First-principles data

When Pd<sub>Si</sub> in zincblende SiGe (an ordered alloy, charge -1, spin 1/2, about C1 symmetry, nucleus: Si with 4 Ge at 2.39 to 2.41 Å, 3.91 Å from the atom with the most spin) is calculated with HSE (remark: not the lowest state that a search found; the ground state is unsure; sensitive to the k-mesh; rough, as it's sensitive to the k-mesh; the isotropic part lacks core polarization), the principal ²⁹Si hyperfine value (smallest in size) is -22.5 MHz, the principal ²⁹Si hyperfine value (middle in size) is -23.2 MHz and the principal ²⁹Si hyperfine value (largest in size) is -32.6 MHz.
We ran LAK on r²SCAN geometries on an O atom (bonded to 3 In and 1 Zn; 2.49 Å from the defect) at an O vacancy with one H 4.2 Å away (charge -1; as H on metal; the missing O was bonded to 1 In and 2 Ga; the metals nearest to the vacant site are Zn at 1.7 Å, In at 1.8 Å, In at 2.3 Å, In at 2.4 Å and Ga at 3.5 Å) in amorphous In-Ga-Zn oxide (In:Ga:Zn = 4:1:1) (remark: such values missed their lab check; a learned potential made the glass; metals trap two of the electrons, and in HSE06 such forms are almost never as stable as charge +1) and found that its quadrupole coupling C_Q of ¹⁷O is 1.74 MHz.